Calculated properties

formula, symmetry, system, theory, remark, result
transition state of the gas-phase ligand exchange Hf(N(CH3)2)3Cp + AlH3 → HfH(N(CH3)2)3 + AlH2Cp, -, "singlet path, step 1 of 2", ωB97X-D3(BJ), -, Al–C distance (bond formed in the reaction) 2.19 Å; Mayer bond index of the Al-C bond that the reaction creates 0.53
4H-SiC, P63mc, "F on C's site next to a vacancy of C, on the quasi-cubic site of C and the quasi-cubic site of C, net spin 0 μB at charge +1 and 1 μB at charge 0, in a metastable form at charge +1", HISS, "one vibration describes it poorly; such barriers missed their lab check, and real ones can be far lower", Marcus barrier for hole capture in charge state 0 0.94 eV
SiH2CH3 adsorbed on Co/Si-terminated CoSi(100) precovered with 3.4 CH2CHCH2 per nm², -, 1.17 nm² cell, rev-vdW-DF2, "the layer rearranges into a higher form than its reference, and a lower one may exist", q_Bader(ads) -0.06 e; adsorption-induced work function shift Δφ 0.00 eV; top harmonic vibrational frequency of the adsorbed species 3039 cm⁻¹
pristine am-Al2O3 surface, -, "C atom (in C5H7O2; bonded to 3 H and C; one of 2 alike) of reacted acetylacetone (enol) (split into C5H7O2 (on Al) and H (on O)), coverage 0.90 per nm²", r2SCAN+rVV10, "one small patch, and a learned potential made the glass; other products may be lower", minimum C–H bond length 1.09 Å; maximum C–H bond length 1.10 Å; internuclear distance of the carbon-carbon bond 1.49 Å; perpendicular height above the outermost heavy atom of the adsorbate-free substrate 1.7 Å
a single Sn adatom on Ir(100), -, -, r2SCAN+rVV10, this method missed its lab check on barriers, lowest hopping diffusion barrier 0.737 eV
gas-phase dissociative electron attachment e⁻ + NbCl4(OiPr) → NbCl3(OiPr) + Cl⁻, -, -, ωB97M-V//ωB97X-D3(BJ), not checked against measurements, thermodynamic threshold (T = 0 K) -0.53 eV
second intermediate in the aqueous cleavage of the Si-N bond of SiCl(OH)2-NHSiH3 (a cluster model of nitride with leftover Cl) by H2PO4⁻, -, "3 further explicit waters, etchant at 1 mol/L, associative path; at this point: adduct", ωB97M-V/SMD//B3LYP-D4, -, Wiberg bond order between the central Si and the leaving N 0.47; net atomic charge of the silicon centre from intrinsic atomic orbitals 1.77 e; partial charge on the leaving nitrogen from intrinsic atomic orbital analysis -0.94 e
monoclinic ZrO2, P21/c, "F on O's site next to Mg on Zr's site, charge 0, spin 1/2, on the O site with 3 Zr at a mean 2.09 Å, about C1 symmetry, nucleus: Zr with 7 O at 2.05 to 2.25 Å, 2.25 Å from the atom with the most spin", r2SCAN on HSE06 geometries, this charge is never the stable one, quadrupolar coupling constant of ⁹¹Zr -27.5 MHz; net spin within the atom's Voronoi cell -0.014 electrons
"Si_2O≡Si• dangling bond with added SH, near the HfSiO4/Si(001) interface", -, "0.6 Å into the Si from interface 2, the lower (001) face of Si against HfSiO4", HSE, one site in one model, net magnetic moment (spin only) in charge state 0 0.00 Bohr magnetons
"cleavage of oxygen from surface-bound HCHO, with CH2 and O both staying adsorbed, on NiAl(100) terminated by aluminum", -, -, RPBE//rev-vdW-DF2, -, barrier height from the adsorbed reactant to the transition state 0.71 eV; transition-state energy referenced to the vapor-phase reactant -1.33 eV
"aqueous oxidation of the Si(OH)F-Si back bond at an edge site of an H-capped Si10 cluster modelling silicon (100), by H2O2 with HCl", -, "3 further explicit waters, etchant at 1 mol/L, its parts already together, multistep oxidation", ωB97M-V/SMD//B3LYP-D4, "this method missed its lab check; in ωB97M-V/SMD it lies below a neighboring minimum, so is no barrier from that side", "ΔG‡(TS1) relative to separated reactants (Si–O formation + 2 H transfers, 25 °C) 48.4 kJ mol⁻¹"
CH3CH2OH/Mo(110) with 1.7 preadsorbed C6H5C2H5 per nm², -, "1.75 nm² cell, PhEt: ethylbenzene", rev-vdW-DF2, this method missed its lab check on clean surfaces; the search may have missed a lower arrangement of the layer; the clean surface's cell may differ in width, adsorption energy relative to that on the clean surface (positive = destabilized) 0.20 eV